When monoclinic Cu1 Ni1 S2 Se2 (P2/m, #10) is calculated with PBEsol, the formation enthalpy is -0.22 eV atom⁻¹. We ran revTPSS on orthorhombic Bi1 F2 N2 V1 (Cmmm, #65) (strained +4.5% in shear between [001] and [100]) and found that its average DOS within approximately ±0.2 eV of the Fermi level is 0.258 states/eV per atom, its spin polarisation near the Fermi level is -5.10 % and its maximum site-projected spin moment is 1.175 Bohr magnetons. When tetragonal Cr1 N1 (I4/mmm, #139) (ε_[001] = -1%, uniaxial) is calculated with r2SCAN+rVV10, the net spin moment is 0.00 μB per atom. We ran PBE on MoReS4 (P-6m2) and found that its net spin moment is 0.07 μB per atom.